DFT results

We ran r²SCAN on the hafnium zirconium nitride HfZr5N3 (Cmmm) and found that its Ead of H using r²SCAN is -1.37 eV.
We ran r²SCAN on the zirconium ruthenium silicide Zr2Ru5Si3 (R-3m) and found that its ⟨γ⟩_Wulff is 2.09 J/m2, its largest {hkl} Wulff area fraction is 42 %, its equilibrium crystal shape (ECS) flatness is 1.038, its crystal elongation from the Wulff construction is 1, its ECS sphericity is 0.93 and its formation energy of a 5 nm nanoparticle is -0.512 eV per atom.
When the nickel palladium sulfide NiPd3S4 (P42/m) is calculated with r²SCAN, the calculated density is 6.28 g/cc, the signed distance to the hull of all other phases (positive above) is -10 meV atom⁻¹ and the cohesive energy of the solid is 4.08 eV per atom.
We ran r²SCAN on the (1 0 0) facet of tetragonal Bi2O9SrTa2 and found that its surface energy σ is 1.06 J/m2.